TiWTe3S, sheet / WC (remark: doubtful) / electron work function: 4.90 eV